[HSE06 on r²SCAN geometries] amorphous phase of In-Ga-Zn-O with 3:1:1 cation stoichiometry, hydroxyl's H at interstitial H (charge -1; with two electrons trapped on metals) (remark: such values missed their lab check, which had only other elements; a learned potential made the glass; most sites may ionize in a larger cell; some sites aren't minima in HSE06; most sites include a lasting rearrangement of the glass; most sites are probably less stable than at charge +1): ²H quadrupole coupling e²qQ/h (C_Q), average magnitude over the 4 sites with the H-bearing O bonded to 1 In and 2 Zn = 0.208 MHz